Simulation summary

NaEu₂AlP₃ (space group C2/m) by DFT-r2SCAN => PDOS(EF) of europium 5d orbitals per eV per atom of Eu 0.079, PDOS(EF) of europium 4f orbitals per eV per atom of Eu 0.97, PDOS(EF) of aluminum 3p orbitals per eV per atom of Al 0.013, PDOS(EF) of phosphorus 3p orbitals per eV per atom of P 0.067
FeRh₂Ir₂ (space group Immm) by DFT-r2SCAN => PDOS(EF) of iron 3d orbitals per eV per atom of Fe 0.65, PDOS(EF) of rhodium 4d orbitals per eV per atom of Rh 1.04, PDOS(EF) of iridium 5d orbitals per eV per atom of Ir 0.90
Mg₄GaSn (space group C2/m) by DFT-r2SCAN => PDOS(EF) of gallium 4s orbitals per eV per atom of Ga 0.091, PDOS(EF) of gallium 4p orbitals per eV per atom of Ga 0.39, PDOS(EF) of tin 5s orbitals per eV per atom of Sn 0.061, PDOS(EF) of tin 5p orbitals per eV per atom of Sn 0.33
YCu₂Sn₂ (space group P4/nmm) by DFT-r2SCAN => PDOS(EF) of yttrium 4d orbitals per eV per atom of Y 0.49, PDOS(EF) of copper 3d orbitals per eV per atom of Cu 0.090, PDOS(EF) of tin 5s orbitals per eV per atom of Sn 0.053, PDOS(EF) of tin 5p orbitals per eV per atom of Sn 0.30
Ni3Rh3S8 (space group R-3m) by DFT-r2SCAN => PDOS(EF) of nickel 3d orbitals per eV per atom of Ni 0.76, PDOS(EF) of rhodium 4d orbitals per eV per atom of Rh 0.40, PDOS(EF) of sulfur 3p orbitals per eV per atom of S 0.39
LaRhPtGa₂ (space group P4/nmm) by DFT-r2SCAN => PDOS(EF) of lanthanum 5d orbitals per eV per atom of La 0.64, PDOS(EF) of lanthanum 4f orbitals per eV per atom of La 0.076, PDOS(EF) of rhodium 4d orbitals per eV per atom of Rh 0.22, PDOS(EF) of platinum 5d orbitals per eV per atom of Pt 0.21, PDOS(EF) of gallium 4s orbitals per eV per atom of Ga 0.037, PDOS(EF) of gallium 4p orbitals per eV per atom of Ga 0.38
Pd8Bi2Se (space group Immm) by DFT-r2SCAN => PDOS(EF) of palladium 4d orbitals per eV per atom of Pd 0.39, PDOS(EF) of bismuth 6s orbitals per eV per atom of Bi 0.17, PDOS(EF) of bismuth 6p orbitals per eV per atom of Bi 0.49, PDOS(EF) of selenium 4p orbitals per eV per atom of Se 0.46
Tm10Mn13C18 (space group I-43m) by DFT-r2SCAN => PDOS(EF) of thulium 5d orbitals per eV per atom of Tm 0.18, PDOS(EF) of manganese 3d orbitals per eV per atom of Mn 0.52, PDOS(EF) of carbon 2p orbitals per eV per atom of C 0.12
Ta₅Tc₃ (space group P4/mmm) by DFT-r2SCAN => PDOS(EF) of tantalum 5d orbitals per eV per atom of Ta 0.25, PDOS(EF) of technetium 4d orbitals per eV per atom of Tc 0.16
YZrAs2 (space group R-3m) by DFT-r2SCAN => PDOS(EF) of yttrium 4d orbitals per eV per atom of Y 0.36, PDOS(EF) of zirconium 4d orbitals per eV per atom of Zr 1.06, PDOS(EF) of arsenic 4s orbitals per eV per atom of As 0.007, PDOS(EF) of arsenic 4p orbitals per eV per atom of As 0.12
Zr₃NiPt₂ZnIn₂ (space group Amm2) by DFT-r2SCAN => PDOS(EF) of zirconium 4d orbitals per eV per atom of Zr 0.39, PDOS(EF) of nickel 3d orbitals per eV per atom of Ni 0.31, PDOS(EF) of platinum 5d orbitals per eV per atom of Pt 0.12, PDOS(EF) of zinc 3d orbitals per eV per atom of Zn 0.005, PDOS(EF) of indium 5s orbitals per eV per atom of In 0.019, PDOS(EF) of indium 5p orbitals per eV per atom of In 0.24
Ba2ZnBi3 (space group Pmm2) by r2SCAN+rVV10 => PDOS(EF) of barium 5d orbitals per eV per atom of Ba 0.47, PDOS(EF) of zinc 3d orbitals per eV per atom of Zn 0.007, PDOS(EF) of bismuth 6s orbitals per eV per atom of Bi 0.051, PDOS(EF) of bismuth 6p orbitals per eV per atom of Bi 0.56